Compound  Space group  System  Theory  Remark  Net spin on the atom (in its Voronoi cell) [electrons]
Ge  -  N at a substitutional site complexed with In at a substitutional site, at the measured lattice, charge -1, spin 1/2, about C3v symmetry, nucleus: Ge with 4 Ge at 2.45 to 2.48 Å, 4.21 Å from the atom with the most spin, mean of 6 alike  PBEsol on HSE06 geometries  the cell is far too small for this state; sensitive to the k-mesh  0.015
diamond cubic Si  Fd-3m  Bi on Si's site, charge 0, spin 1/2, about Td symmetry, nucleus: Si with 3 Si at 2.33 Å and 1 Bi at 2.63 Å, with the most spin, mean of 4 alike  DD-PBE0 on HSE06 geometries  the cell is far too small for this state  0.050
monoclinic ZrO2  P21/c  Zr-site Ta complexed with Zr-site Sr, charge -2, spin 1/2, about C1 symmetry, nucleus: O with 3 Zr at 2.07 to 2.36 Å and 1 Ta at 2.27 Å, 2.27 Å from the atom with the most spin  r2SCAN on HSE06 geometries  -  0.035
tetragonal SrTiO3  I4/mcm  Co on Ti's site, charge -1, spin 2, about C1 symmetry, nucleus: Ti with 6 O at 1.88 to 2.05 Å, 3.89 Å from the atom with the most spin  PBEsol on HSE06 geometries  the ground state is unsure; some of the distortion may be the host's own  0.015